Simulation summary

[PET-OMAD-S+D3(BJ) (machine-learned potential)] InTe (P63/mmc, hexagonal): lowest ω_opt(Γ) (< 0 if imaginary) = 20.50 cm^-1